First-principles data

With AM05, we obtain for HfTi4NbN6 (space group P4/mmm) an average DOS within approximately ±0.4 eV of the Fermi level of 0.428 states/eV per atom.